Calculated properties

TiInSeS in R3m, on the lattice of ZrInSeS by vdW-DF -> electronic density of states near the Fermi level (within about 0.2 eV) 0.832 states/eV per atom, avg. Fermi velocity vF 2.609 10⁵ m/s
Ag in Fm-3m, +1.5% biaxial strain in the (110) plane by v2-sregTM -> electronic density of states near the Fermi level (within about 0.2 eV) 0.273 states/eV per atom, avg. Fermi velocity vF 13.93 10⁵ m/s, direction-averaged ωp 9.018 eV, orientationally averaged ρλ figure of merit 8.618 10⁻¹⁶ Ω m² [expt.: unstrained Ag (Fm-3m): plasma energy = 8.88 eV (Drude fit to reflectance)]
NbW3 in P4/mmm by HISS -> electronic density of states near the Fermi level (within about 0.2 eV) 0.291 states/eV per atom, avg. Fermi velocity vF 8.738 10⁵ m/s, G_VRH 131.2 GPa, E_Hill 343.9 GPa, elastic modulus C11 526.5 GPa, elastic modulus C12 193.2 GPa
HfSnSe2Te2 in P-3m1, -1.2% axial strain in the [0001] direction by r2SCAN+D3(BJ) -> electronic density of states near the Fermi level (within about 0.2 eV) 0.134 states/eV per atom, strain energy 0.427 meV/atom, σ_uniaxial (tensile > 0) -0.392 GPa
Co2C (dicobalt carbide) in Pnnm, biaxially strained by -0.75% in the (001) plane by MS-B86bl -> electronic density of states near the Fermi level (within about 0.2 eV) 0.886 states/eV per atom, strain energy 1.375 meV/atom, mean in-plane stress (negative in compression) -3.354 GPa
SrCuIn3 in I4mm, on the lattice of LaCuIn3 by DFT-HSE06 -> electronic density of states near the Fermi level (within about 0.2 eV) 0.331 states/eV per atom
ScPd5Sb in P4/mmm, on the lattice of ScPd5As by HSE12s+SOC -> electronic density of states near the Fermi level (within about 0.2 eV) 0.135 states/eV per atom
LaPtP in I4_1md by DFT-PBEsol -> electronic density of states near the Fermi level (within about 0.2 eV) 0.470 states/eV per atom, G_VRH 50.06 GPa, E_Hill 133.2 GPa, elastic modulus C11 191.0 GPa, elastic modulus C12 84.38 GPa, elastic modulus C13 102.6 GPa